Compound & Symmetry & Case & Theory & Remark & Result \\
\hline
hydroxylated α-Al2O3(0001), with 15.3 bridging OH per nm² & - & C atom (in C10H24MoN3; bonded to 3 H and N; one of 2 alike) of the adsorbed product of the step O-H* + Mo(NtBu)2(NMe2)2 → O-Mo(NtBu)2(NMe2)* + HNMe2, coverage 0.73 per nm² & PBEsol ΔSCF on r2SCAN+rVV10 geometries & its lab check passed, but had no case like this; the product may have lower forms & BE(C 1s) relative to E_vac of the surface prior to adsorption (single-line experimental calibration) 290.25 eV \\
Li2AgSn & F-43m & r2SCAN structure & HSE06 + Boltzmann transport with a constant mean free path & the same calculation in r2SCAN missed its lab check & single-band carrier concentration at 295 K from the absolute value of the mean RH 2.59 ×10²² cm⁻³; Hall mobility per nm of mean free path at 295 K 1.98 cm²/Vs \\
isolated Zn⁰–Sr⁰ atom pair & - & lowest state found, head-on (180° c.m. scattering), c.m. energies & scalar-relativistic r2SCAN & not checked against measurements & minimum interatomic separation R_min in a collision at 1 eV 2.549 Å; minimum interatomic separation R_min in a collision at 3 eV 2.124 Å; minimum interatomic separation R_min in a collision at 10 eV 1.686 Å; minimum interatomic separation R_min in a collision at 30 eV 1.360 Å; minimum interatomic separation R_min in a collision at 100 eV 1.056 Å; minimum interatomic separation R_min in a collision at 300 eV 0.817 Å \\
disilicon dinitride oxide (Si2N2O) & Cmc21 & F_{O}-V_{N} associate, charge -1, spin 1/2, about C1 symmetry, nucleus: Si with 3 N at 1.75 to 1.77 Å and 1 Si at 2.51 Å, 2.51 Å from the atom with the most spin & HSE & the isotropic part lacks core polarization & isotropic hyperfine constant a(²⁹Si) -523 MHz; axial spin-dipolar term b of the ²⁹Si A-tensor (A∥ = a_iso + 2b) -22.2 MHz \\
titanium disilicide (TiSi2) & Fddd & vacancy-mediated Fe diffusion, Ti-site substitutional–vacancy pair, vacancy also on the Ti site, a shortest and c longest axis & PBEsol on r2SCAN geometries & - & Fe magnetic moment in the lowest-energy configuration 0.0 Bohr magnetons \\
bare Si(100), with buckled dimers (p(2×2)) & - & surface Si atom (bonded to 3 Si, and to In of the adsorbate; 0.1 Å below the adsorbate-free surface's top heavy atom) beside intact adsorbed InMe3, coverage 0.85 per nm² & r2SCAN on r2SCAN+rVV10 geometries & at best metastable, as a reacted form is lower & ground-state QTAIM charge of Si 0.11 e; Q_Bader of Si (final state, incl. core-hole charge) -1.16 e \\
non-crystalline In–Ga–Zn oxide with [In]:[Ga]:[Zn] = 2:1:2 & - & O atom (bonded to 1 In and 2 Ga; 2.79 Å from the defect) at interstitial H (charge -1; as a hydroxyl; nearest metals Zn at 2.5 Å, In at 2.6 Å, Ga at 2.6 Å, Zn at 2.6 Å and Zn at 2.7 Å) & r²SCAN & not checked against measurements; a learned potential made the glass; it may ionize in a larger cell; metals trap two of the electrons, and in HSE06 such forms are almost never as stable as charge +1; without the cell's charged background, about 0.2 eV higher per unit of positive charge; with the core hole its sign may differ & ΔEB(O 1s, initial state) with respect to the pristine-film O average 0.05 eV; initial-state O 1s core-level binding energy shift relative to the same atom in the defect-free structure -0.10 eV \\
amorphous SiO2 surface at a coverage of 4.1 Si-CH3 groups per nm² & - & surface C atom (bonded to 3 H, and to N of the adsorbate; 2.4 Å above the adsorbate-free surface's top heavy atom) beside reacted NF3 (split into CH3F2N (with CH3 from the slab, with no bond to the surface) and F (on Si)), surface concentration Γ = 0.69 nm⁻² & r2SCAN on r2SCAN+rVV10 geometries & one small patch, and a learned potential made the glass; other products may be lower & ground-state QTAIM charge of C 0.31 e; Q_Bader of C (final state, incl. core-hole charge) -0.79 e \\
amorphous SiO2 on β-Ga2O3(010) & - & Si atom (bonded to 4 O at 1.60 to 1.64 Å; 6.0 Å into the amorphous SiO2 from the interface) in a stack & PBEsol ΔSCF on HSE06 geometries & atoms' shifts narrowly missed their lab check; one small model of the interface; the frozen core made Si's shifts 12% too large in test molecules & EB − ⟨EB⟩ for Si 2p (average taken inside the amorphous SiO2) -0.25 eV; initial-state component of the silicon 2p chemical shift from the mean peak position inside the amorphous SiO2 -0.24 eV; ΔBE(Si 2p) from final-state screening (vs. a-SiO2 interior average) -0.01 eV \\
H interstitial in amorphous Ga2O3 & - & mean over samples, EF = Ec, versus ½H2 & HSE & a learned potential made the glass; the activation energy is too high, to judge by measurements & formation energy of the most stable site plus percolation barrier for migration, charge +1 1.18 eV \\
single molybdenum adatom on a suspended hexagonal SiO2 bilayer without defects & - & adsorption minimum, periodically repeated 84-atom sheet & HSE06+rVV10 on r2SCAN+rVV10 geometries & - & HOMO level, with the atom-side vacuum level as zero -4.65 eV; E_LUMO vs. vacuum level on the side with the atom -2.45 eV \\
an extra Na atom in amorphous SiOₓ with x = 1.75 & - & charge +1, Fermi level at mid-gap, mean over cells' lowest sites & HSE06 on r2SCAN geometries & not checked against measurements; the glass is a bond-switching model & E_sol vs. isolated Na atom -2.03 eV \\
Al2O3 on 4H-SiC(0001) & - & Si atom (bonded to 4 C at 1.86 to 1.95 Å; 1.5 Å into the 4H-SiC from the interface at the C face (000-1) of 4H-SiC) in a stack & r2SCAN ΔSCF on HSE06 geometries & atoms' shifts narrowly missed their lab check; one small model of the interface; the frozen core made Si's shifts 12% too large in test molecules & Si 2p core-electron binding energy shift (ΔCEBE), with the 4H-SiC interior average set to zero -0.12 eV \\
amorphous InGaZnO4 (a-InGaZnO4) & - & In atom (with a share of the trapped electrons; neighbours O at 2.15, 2.25, 2.29 and 2.31 Å; nearest metal Zn at 2.88 Å; 2.98 Å from the defect) at interstitial H (charge -1; as a hydroxyl; nearest metals Zn at 2.3 Å, Ga at 2.3 Å, Ga at 2.5 Å, Ga at 2.6 Å and Zn at 2.9 Å) & r²SCAN & not checked against measurements; a learned potential made the glass; it may ionize in a larger cell; metals trap two of the electrons, and in HSE06 such forms are almost never as stable as charge +1; without the cell's charged background, about 0.2 eV higher per unit of positive charge; with the core hole its sign may differ & ΔEB(In 1s, initial state) with respect to the pristine-film In average -0.17 eV; initial-state In 1s core-level binding energy shift relative to the same atom in the defect-free structure -0.04 eV \\
the reaction cyclo[CH2CH2CH2CHCH]* → cyclo[CH2CH2CHCHCH]* + H* on Ir(111) & - & - & rev-vdW-DF2 & - & dTS(C-H), breaking bond 1.49 Å; transition-state imaginary-mode wavenumber with immobile slab atoms, sign dropped 704 1/cm; net Bader charge on the adsorbate in the activated complex -0.04 e; zero-point energy correction to the forward activation energy -0.12 eV \\
zinc-blende silicon carbide & - & K_{Si} defect & r²SCAN & - & Bader charge of the K atom in charge state 0 0.68 e; Bader charge of the K atom in charge state -1 0.66 e \\
the reaction Rh(Me-amd)* → Rh(CH3NC(CH2)NCH3)* + H* on Si-terminated MnP-type RhSi(011) (axes b < a < c) & - & Me-amd: N,N'-dimethylacetamidinate & r2SCAN+rVV10//rev-vdW-DF2 & this method puts whole depositions too far uphill & ΔE_rxn (species adsorbed separately) 0.15 eV \\
gas-phase reaction between MoO2I2 and SiH4 yielding the addition product MoO(SiH3)(OH)I2 & - & - & ωB97X-D3(BJ) & - & ΔS_rxn at 298 K and 1 bar -135.4 J/(mol K); zero-point energy correction to the reaction enthalpy 13.8 kJ mol⁻¹ \\
an O vacancy in a stack of amorphous HfO2 between Pt(111) electrodes & - & 7.5 Å from the electrode's outer plane at interface 1, in the amorphous HfO2, at a site bonded to 4 Hf, 9.9×10¹³ per cm² & HSE & one site in one model; the defect moves or rebonds away from this site; includes another atom's leaving its site; run without spin & stable charge state for EF at the electrode Fermi level 2 e; number of electrons transferred from the defect to the electrode (Bader) 0.86; shortest distance across the vacancy, Hf-Hf 3.19 Å \\
gaseous IrCl3(NH2)⁻ & - & triplet, anion of: amidotrichloroiridium & ωB97X-D3(BJ) & a ground state's spin is unsure & charge on the Ir atom from Hirshfeld population analysis (HPA) 0.16 e; minimum Hirshfeld charge on a single Cl atom -0.40 e; most positive chlorine Hirshfeld atomic charge -0.32 e; net Hirshfeld charge on the amido (NH2) group -0.13 e; Hirshfeld ρs(Ir) 1.43; lowest Hirshfeld spin population on a single Cl atom 0.07 \\
the gas-phase reaction TaCl5 → TaCl4 + Cl & - & - & PBE0-D3(BJ) & - & enthalpy of reaction at 298 K 352.0 kJ mol⁻¹; entropy of reaction at 298 K and 1 bar 149 J/(mol K) \\
gaseous Ru(PhEt)(C4H6) & - & C4H6: butadiene, PhEt: ethylbenzene & ωB97M-V//PBE0-D3(BJ) & - & electronic ground-state spin multiplicity 1 \\
gaseous SnH2 & - & name: tin dihydride & binary-encounter-Bethe (BEB) theory on Hartree-Fock orbitals with an ωB97M-V threshold & - & peak electron-impact total ionization cross section (TICS) 5.79 Å² \\
the gas-phase abstraction RuCl4 + SiH3 → RuCl3 + SiH3Cl & - & - & transition-state theory with Eckart tunneling on CCSD(T)//ωB97X-D3(BJ) & not checked against measurements; in ωB97M-V at 300 °C it's limited by collisions, so only an upper bound; a ground state's spin is unsure; needs a change of spin, so may be far slower; overstated, as the saddle lies below the reactants; its basis overbinds saddles with such heavy atoms, so the barrier is probably too low & log₁₀ k∞(100 °C) on the quartet PES (k∞ in cm³ molecule⁻¹ s⁻¹) -9.4; log₁₀ k∞(200 °C) on the quartet PES (k∞ in cm³ molecule⁻¹ s⁻¹) -9.3; log₁₀ k∞(300 °C) on the quartet PES (k∞ in cm³ molecule⁻¹ s⁻¹) -9.3; log₁₀ k∞(400 °C) on the quartet PES (k∞ in cm³ molecule⁻¹ s⁻¹) -9.2 \\
gas-phase dissociative ionization e⁻ + Ni(OMe) → Ni + OCH3⁺ (rearranged) + 2 e⁻ & - & - & r2SCAN-D4//ωB97X-D3(BJ) & not checked against measurements; the double hybrid and the other functionals disagree; an electronic state is unsure & reaction threshold energy from thermochemistry at 0 K 10.21 eV \\
a 5-atom Pd cluster on bare monoclinic HfO2(-111) & - & unreacted with the surface & r2SCAN+rVV10 & this method missed its lab check & energy of the heaped or upright form less the flat-lying form -0.85 eV \\
H loss from cyclo[C(CH3)CH2CH2CH2CH]* to the surface, giving cyclo[C(CH3)CH2CH2CHCH]* + H*, on Pt(111) & - & - & RPBE//rev-vdW-DF2 & not checked against measurements & ΔE_rxn (species adsorbed separately) -0.06 eV \\
gas-phase reaction Nb(SiH3)F4 → NbF4 + SiH3 & - & - & ωB97M-V//PBE0-D3(BJ) & not checked against measurements & BDE_298 172.2 kJ mol⁻¹; reaction Gibbs energy, ΔrG, at T = 298 K and p = 1 bar 129 kJ mol⁻¹; reaction Gibbs energy, ΔrG, at T = 500 K and p = 1 bar 99 kJ mol⁻¹; reaction Gibbs energy, ΔrG, at T = 700 K and p = 1 bar 69 kJ mol⁻¹ \\
clean Mo(110) surface & - & (benzene)(1,3-cyclohexadiene)ruthenium adsorbed, 1.12 nm² supercell & optB88-vdW//r2SCAN+rVV10 & not checked against measurements; crowded by its periodic images; the adsorbed molecule has a nearly broken bond & molecular adsorption energy (negative if bound) -4.54 eV \\
the gas-phase dissociation FCO → CF + O & - & - & PBE0-D3(BJ)//ωB97X-D3(BJ) & not checked against measurements & BDE at 0 K 6.98 eV \\
the reaction Ti(NH)Cl2* → Ti(NH)Cl* + Cl* on N/Ti-terminated TiN(100) & - & - & harmonic transition-state theory on optB88-vdW//rev-vdW-DF2 & the same calculation in rev-vdW-DF2 missed its lab check on barriers & 200 °C forward rate constant, log10(k/s⁻¹) 0.2; 300 °C forward rate constant, log10(k/s⁻¹) 2.4; 400 °C forward rate constant, log10(k/s⁻¹) 3.9; log10 of the backward rate constant in site⁻¹ s⁻¹ at 300 °C and unit coverages 9.8 \\
wurtzite ZnO with Li on 8.33% of the cation sites and Ga on 8.33% of the cation sites & - & stress-free, one quasi-random Zn40Li4Ga4O48 cell, uniform polarization reversal through the layered hexagonal structure & HSE06 on r2SCAN+rVV10 geometries & - & theoretical VBM–CBM gap (at the transition state) 2.5 eV \\